At the r²SCAN level, Sn incorporated on the As sublattice (site 1 of 3) in ScAs$_{3}$S$_{6}$ (space group No. 11) (site fraction 1/12) (remark: doubtful: it includes the strain energy of another functional's geometry) shows a substitution energy E$_{sub}$ of -0.37 eV.
According to HSE06, Lu incorporated on the Sn sublattice in chalcopyrite ZnSnP$_{2}$ (space group No. 122) (site fraction 1/10) (remark: doubtful: it includes the strain energy of another functional's geometry) has a substitution energy E$_{sub}$ of -0.45 eV.
At the r²SCAN+D3(BJ)-ATM level, Cd incorporated on the Zn sublattice in Cu$_{3}$Zn (space group No. 139) (site fraction 1/9) shows a substitution energy E$_{sub}$ of 0.69 eV.
At the r²SCAN-L level, Ge incorporated on the Pb sublattice in pyrite-type PbO$_{2}$ (site fraction 1/16) (remark: doubtful: it includes the strain energy of another functional's geometry) shows a substitution energy E$_{sub}$ of -1.28 eV.
According to r²SCAN, P incorporated on the Si sublattice (site 1 of 2) in keatite (SiO$_{2}$) (space group No. 96) (site fraction 1/12) has a substitution energy E$_{sub}$ of 6.27 eV.
According to r²SCAN, In incorporated on the Mg sublattice (site 2 of 3) in Mg$_{7}$Sb (space group No. 187) (site fraction 1/42) (remark: doubtful) has a substitution energy E$_{sub}$ of -0.39 eV.
At the r²SCAN+SOC level, Sn incorporated on the Ge sublattice in BaIn$_{4}$Ge$_{2}$ (space group No. 136) (site fraction 1/8) (remark: doubtful: it includes the strain energy of another functional's geometry) shows a substitution energy E$_{sub}$ of -0.15 eV.
According to HSE06, Cl substituting for O (site 4 of 8) in Mg3Cd2Zn3O8 (space group Cm) (1 in 16) (remark: doubtful: it includes the strain energy of another functional's geometry) has a substitution energy E$_{sub}$ of 3.03 eV.